Simulation summary

MnRh2Al3 (P4/mmm), +3% (110) biaxial strain by TPSS → net magnetic moment μ 0.42 μB per atom
Sr5Ga (P4/mmm), at the lattice parameters of Ca5Ga by GGA-PBEsol → electronic DOS in a window of about ±0.2 eV centered on the Fermi energy 1.042 states/eV per atom, Drude plasma energy ħω_p averaged over directions 2.292 eV, intraband plasma energy for polarisation parallel to the basal plane 2.687 eV, intraband plasma frequency ω_p (E ∥ c) 1.151 eV, ρ_0λ averaged over transport directions 29.59 10⁻¹⁶ Ω m², in-plane ρλ product 22.06 10⁻¹⁶ Ω m²
Ag2O3 (disilver trioxide) (Fdd2) by GGA-PBEsol (remark: doubtful: two programs disagree under PBEsol) → E_form -0.08 eV per atom [measured: formation enthalpy = 33.9 kJ/mol (298 K)]
Ti2CO (P-3m1), at the lattice parameters of Ti2CN by PBEsol+DMFT → long-time d-shell moment in the paramagnet (maximum over sites) 0.293 μ_B, max. d-shell μ_inst 1.554 μ_B, ratio of the quasiparticle effective mass to the band mass 1.297
Zn2InGa (P4/mmm) by LDA → E_form 0.13 eV per atom
LaInTe2 (R3m), uniaxial strain ∥ [11-20]: +1% by GGA-PBEsol → minimum optical phonon frequency ω_min at the Γ point (imaginary modes negative) 51.47 cm-1
TiSnO4 (I-4m2) by PET-OMAD-S (machine-learned potential) → average volume per atom 12.7 Å3/atom
ScInN2 (P4/nmm) by GGA-PBEsol → bulk modulus K 195 GPa